DFT results

Within DFT-r2SCAN, the (11-20) surface of Al4P2AsSb (space group P3m1) (4.0 Å film) is found to have an electron affinity of 3.65 eV. Within DFT-r2SCAN, the (010) surface of BaO3 (space group Aea2) (14.3 Å film) is found to have an electron affinity of 1.66 eV. Within HISS, a film with its surfaces parallel to the (11-20) planes of Gd2O3 (gadolinium sesquioxide) (roughly 7 Å in thickness, outermost Gd sites occupied by La) is found to have an electron affinity of 0.81 eV. A (010)-oriented surface of K2AuAgO4 (space group Amm2, No. 38) (8.6 Å slab) was studied in DFT-HSE06, where its electron affinity equals 2.90 eV. A 2D sheet of ordered W0.2Mo0.8S2 (space group Cm, No. 8) (2-layer-thick film) was studied in optB88-vdW, where its electron affinity equals 4.35 eV. A neutral F-site vacancy (site 2 of 3) in a sheet of MgV2O2F8 (26-atom host supercell) was studied in DFT-HSE06 (remark: doubtful), where its electron affinity equals 6.81 eV. A (100)-oriented surface of ordered Mg0.2Cd0.4Hg0.4S (space group Imm2, No. 44) (4.1 Å slab) was studied in DFT-PBEsol, where its electron affinity equals 4.15 eV. Within DFT-HSE06, a (100)-oriented surface of ordered GaP0.75Sb0.25 (space group I-42m, No. 121) (11.2 Å slab) is found to have an electron affinity of 4.44 eV. Within HISS, a neutral O-site vacancy (next to 2 Ge and 1 Pd) in a sheet of Pd2GeO6 (27-atom host supercell) (remark: doubtful) is found to have an electron affinity of 5.96 eV. Within DFT-r2SCAN, the (11-20) surface of YAuO2 (space group R-3m) (12.4 Å film) is found to have an electron affinity of 1.72 eV. Within DFT-HSE06, the (010) surface of HgZn3Te4 (space group Cm) (8.7 Å film) is found to have an electron affinity of 3.48 eV. A (11-20)-oriented surface of CsRhSe2 (space group P-3m1, No. 164) (9.7 Å slab) was studied in r2SCAN+D3(BJ)-ATM, where its electron affinity equals 2.64 eV.